bare TiN(100), reaction Ru(EtCp)2 → C14H17Ru* + H* (by C-H scission, on the surface's metal atoms; Ru(EtCp)2 = bis(ethylcyclopentadienyl)ruthenium) at a full inhibitor layer of (dimethylamino)dimethyl(octyl)silane (bound by SiMe2(nOct)(NMe2) → SiC12H28N* + ½ H2; 1.1 per nm²), 1.78 nm² cell, gas at 10 Pa by transition-state theory on optB88-vdW//r²SCAN+rVV10 (remark: not checked against measurements; its electronic state is in doubt; with estimated vibrations) → Arrhenius activation energy of the reaction from the adsorbed state (250 °C) 1.62 eV, log10 of the rate constant of the reaction from the adsorbed state in s⁻¹ (250 °C) -2.1
amorphous HfO2 film surface with an areal OH density of 6.7/nm², reaction Hf(NMe2)4 → HfC8H24N4(H)* (in which the surface's O-H bond parts, with what it took from the surface in brackets; Hf(NMe2)4 = tetrakis(dimethylamido)hafnium) at a full inhibitor layer of isopropanol (bound by iPrOH + OH* → C3H7O* + H2O; 5.0 per nm²), less one molecule per cell,, in-plane cell area 1.19 nm², pressure of the gas 10 Pa by transition-state theory on HSE06-D3(BJ)//r²SCAN+rVV10 (remark: not checked against measurements; one patch of a glass that a learned potential made; with estimated vibrations) → Arrhenius activation energy of the reaction from the adsorbed state (250 °C) 1.09 eV, log10 of the rate constant of the reaction from the adsorbed state in s⁻¹ (250 °C) -0.6, log10 of the forward rate per site in s⁻¹, ignoring the reverse reaction (250 °C) -11.7